Computed values

formula	symmetry	method	result
τ-zirconium hydrogen phosphate	-	DFT-r2SCAN	first-neighbor distance r(H–O) 0.97 Å; first-neighbor distance r(P–O) 1.51 Å; first-neighbor distance r(Zr–O) 2.07 Å
tetragonal FeNi2CuN	P4/mmm	DFT-r2SCAN	log-log slope of magnetic moment versus volume 0.65; bulk modulus 203 GPa